With DFT (LDA), we obtain for NbV3O8 (Pm) (remark: doubtful: it includes the strain energy of another functional's geometry) a mixing enthalpy with respect to Pnma VO2 and Pnma NbO2 of -2.768 meV per atom.